First-principles data

Task: estimate the r2SCAN+D4 result for P4O9 (R-3m).
Answer: magnetization M 0.00 Bohr magnetons per atom

Q: What does PBE give for Cs4KGdO4 (R3)?
A: The magnetization M is 0.70 Bohr magnetons per atom.

Task: estimate the r²SCAN result for clinopyroxene NaCrGe2O6 (remark: the magnetic order is undecided).
Answer: magnetization M 0.30 Bohr magnetons per atom

Q: What does r²SCAN give for La2Fe8Ni9 (R-3m)?
A: The magnetization M is 1.44 Bohr magnetons per atom.

Task: estimate the r2SCAN+U+rVV10 result for Mn2CrI6 (P21/c) (remark: the magnetic order is undecided).
Answer: magnetization M 0.00 Bohr magnetons per atom

Q: What does PBE give for Cr3CoPt4 (P4/mmm)?
A: The magnetization M is 0.00 Bohr magnetons per atom.

Q: What does PBE give for CeScCo4 (F-43m)?
A: The magnetization M is 0.00 Bohr magnetons per atom.

Task: estimate the r²SCAN result for TlPtF6 (R-3).
Answer: magnetization M 0.00 Bohr magnetons per atom